At the DFT-r2SCAN level, Sc4Ag3Ga2 (space group C2/m) shows a maximum ρλ over the transport axes of 23.5 ×10⁻¹⁶ Ω m².